Simulation summary

Ni2Si (Pnma), interstitial P, most stable site, P takes a site of Si and pushes that atom out, P next to 9 Ni, host Ni/Si displaced off the lattice sites by r2SCAN → ħω_min of the three P normal modes (frozen host) 37 meV, intermediate ħω of the three localized P modes in a rigid host lattice 49 meV, highest P vibrational frequency ħω in the rigid-lattice approximation 58 meV
hexagonal niobium disilicide (P6222), P trapped at a vacancy of Si, P coordinated by 5 Nb and 7 Si by r2SCAN → ħω_min of the three P normal modes (frozen host) 31 meV, intermediate ħω of the three localized P modes in a rigid host lattice 32 meV, highest P vibrational frequency ħω in the rigid-lattice approximation 41 meV
tetragonal tungsten silicide (I4/mmm), P trapped at a vacancy of W, P coordinated by 7 Si and 1 W by r2SCAN → ħω_min of the three P normal modes (frozen host) 33 meV, intermediate ħω of the three localized P modes in a rigid host lattice 36 meV, highest P vibrational frequency ħω in the rigid-lattice approximation 41 meV